We ran DFT (r2SCAN) on Nb10Ge6N [P-31m] and found that its unscreened plasma energy of the conduction electrons is 3.14 eV, its minimum unscreened plasma energy over polarizations is 2.94 eV, its ħω of the lowest plasmon is 20.21 eV, its −Re(ε)/Im(ε) at a wavelength of 633 nm is 0.07, its solar absorptance αs (opaque) is 41 % and its fraction of daylight transmitted by a 10-nm-thick film is 22 %.